Calculations on Ti2FeIr2CuGa2 in P-4m2 (P-4m2 order with 67% unlike pairs) with DFT (PBEsol) (remark: doubtful) yield a spin polarization near the Fermi level of 17.22 % and a maximum local spin moment of 1.125 μB. With revTPSS, we obtain for Zr2CoAs2 in P63/mmc (remark: doubtful) a spin polarization near the Fermi level of -22.16 %. With SOGGA11, we obtain for intermetallic Co3Cu2Ni in C2/m (at the lattice parameters of Co3Cu2Al) a spin polarization near the Fermi level of -68.45 % and a maximum local spin moment of 1.579 μB. With MS-B86bl, we obtain for Heusler MnFe2Si a spin polarization near the Fermi level of 99.96 %.